r2SCAN+rVV10 run on Rh7Ni2 in P-31m, (0001) surface, 12.8 Å film finished: net spin moment = 0.48 Bohr magnetons per atom
r2SCAN+D3(BJ)-ATM run on LaAl3O6 in C2/c, (001) surface, 5.4 Å film finished: computed energy gap = 4.30 eV
DFT (LDA) run on trigonal Ga5Al3Te3Se5 in P3m1, iron dopant on a gallium site (Fe_{Ga}) (site 4 of 5), substituted fraction x = 1/15 (remark: doubtful: the moment doesn't fit the electron count, so bands are partly filled on this k-mesh) finished: net spin magnetic moment per cell = 3.692 μB, maximum site-projected spin moment = 3.001 μB
AM05 run on monoclinic Mg2Au2Ag3 in C2/m (remark: doubtful: it includes the strain energy of another functional's geometry) finished: E_f = -0.28 eV/atom
hybrid DFT (HSE06) run on tetragonal TiPd2Zn3 in P4mm finished: density of states N(E) averaged over approximately EF ± 0.4 eV = 0.349 states/eV per atom, spin polarization near the Fermi level = 13.11 %, maximum site-projected spin moment = 0.791 μB
r2SCAN+D3(BJ) run on monoclinic bismuth diselenide in C2/m, freestanding sheet, 1-layer slab finished: EA = 4.13 eV
DFT (r2SCAN) run on trigonal CaIr2O6(11-20) in P-31m, film thickness 10.5 Å finished: ionisation energy = 5.70 eV
WC run on tetragonal YZr4N4(001) in I4/m, film thickness 9.1 Å finished: density of states N(E) averaged over approximately EF ± 0.2 eV = 0.498 states/eV per atom
hybrid DFT (HSE06) run on rhombohedral Co2AgSn4(10-11) in R-3m, film thickness 7.1 Å finished: density of states N(E) averaged over approximately EF ± 0.2 eV = 0.458 states/eV per atom
vdW-DF3-opt1 run on hexagonal MgCu6Zn6 in P6/mmm, neutral magnesium on the zinc site (Mg_{Zn}) (15-fold site), 39-atom simulation cell finished: density of states N(E) averaged over approximately EF ± 0.4 eV = 0.281 states/eV per atom
optB86b-vdW run on CuAl2-type iron digermanide finished: density of states N(E) averaged over approximately EF ± 0.4 eV = 0.558 states/eV per atom, spin polarization near the Fermi level = -24.29 %, maximum site-projected spin moment = 1.302 μB [measured: ordered moment 1 μB (for Fe, 4.2 K, approximate)]
hybrid DFT (HSE06) run on tetragonal copper aluminum diselenide in P42/m, neutral aluminum on the selenium site (Al_{Se}), 32-atom simulation cell finished: computed E_LUMO − E_HOMO = 0.774 eV, net spin magnetic moment per cell = 1 μB, maximum site-projected spin moment = 0.080 μB
HSE06+D3 run on monoclinic Mo4S5Se2Te in Pm, freestanding sheet, 2-layer slab finished: energy of cleavage = 0.37 J m⁻²
hybrid DFT (HSE06) run on hexagonal titanium monoxide in P-62m, lithium dopant on a titanium site (Li_{Ti}) (3-fold site), substituted fraction x = 1/18 finished: density of states N(E) averaged over approximately EF ± 0.4 eV = 0.168 states/eV per atom
HSE03 run on tetragonal Hf2Co2Au(100) in P4/mbm, film thickness 10.4 Å (remark: doubtful: it includes the strain energy of another functional's geometry) finished: surface energy = 2.11 J m⁻²
optPBE-vdW run on HgZn3Se4 in P3m1 finished: computed largest gap near EF = 0.207 eV, computed E_LUMO − E_HOMO = 0.207 eV